Calculated properties

We ran HSE06 on a neutral gold antisite on the aluminum site (Au(Al)) in YAuAgAl (#216) (32-atom cell) and found that its density of states within about 0.4 eV of the Fermi level is 0.332 states/eV per atom.
We ran r2SCAN on HfCo2Ga5(100) surface (#139) (5.9 Å film) (remark: doubtful) and found that its spin polarisation near the Fermi level is -6.67 %.
When rubidium incorporated on the potassium sublattice in tetragonal potassium monoferrite (#122) (1 out of 8) is calculated with vdW-DF-cx, the net spin moment of the cell is 0.000 μB and the largest spin moment on one atom is 3.535 μB.
When Fe4CoSi(101) surface (#123) (10.6 Å film) is calculated with PBEsol, the density of states within about 0.2 eV of the Fermi level is 0.708 states/eV per atom, the spin polarisation near the Fermi level is -21.18 % and the largest spin moment on one atom is 2.950 μB.
We ran r2SCAN on a neutral indium antisite on the silicon site (In(Si)) in a sheet of InSiTe3 (30-atom cell) and found that its work function is 5.49 eV.
When the (010) surface of BaCuCrTe3 (P21/m) (8.4 Å film) is calculated with r2SCAN, the surface energy is 0.47 J/m2.
When Pb3SnO (#221) is calculated with r2SCAN, the density of states within about 0.4 eV of the Fermi level is 0.266 states/eV per atom.
When MgCuAgTiS4 (#82) is calculated with PBEsol, the transverse speed of sound in a polycrystal is 2.022 km/s and the elastic Debye temperature is 248.9 K.
We ran HSE06 on a substitutional bismuth impurity at the lead site (Bi(Pb)) in Pb2FeNbO6 (#139) (1 in 6) (remark: not the ground state) and found that its net spin moment of the cell is 14 μB and its largest spin moment on one atom is 4.135 μB.
We ran PBEsol on a neutral nickel vacancy (V(Ni)) (site 3 of 7) in CoNi7Ge4 (#6) (24-atom cell, from the pure elements) and found that its formation energy is 0.62 eV.
We ran LDA on Zr4CoPt (P4/mcc) and found that its density of states within about 0.4 eV of the Fermi level is 1.193 states/eV per atom.
When a neutral K vacancy (site 1 of 2) in K2SrThS4 (P2/m) (48-atom cell) is calculated with PBEsol, the calculated widest gap near the Fermi level is 2.481 eV and the calculated gap between filled and empty levels is 0.000 eV.
When a 2D sheet of ZrTeS4 (#10) (4 layers) is calculated with EV93 (remark: doubtful), the mean electron effective mass is 0.56 m_e.
When Ni substituting for Al in YPd2Al3 (P6/mmm) (1 in 18) is calculated with HSE06, the substitution energy is 0.78 eV.
We ran HSE06 on a substitutional zinc impurity at the copper site (Zn(Cu)) (site 2 of 2) in CoNi5Cu4 (#123) (25% Zn) (remark: doubtful: the cell isn't fully relaxed) and found that its density of states within about 0.4 eV of the Fermi level is 0.337 states/eV per atom, its spin polarisation near the Fermi level is -33.42 %, its net spin moment of the cell is 4.978 μB and its largest spin moment on one atom is 2.023 μB.
When AlGa7C6 (Pm) is calculated with r2SCAN0, the median energy of the optical transitions is 6.873 eV.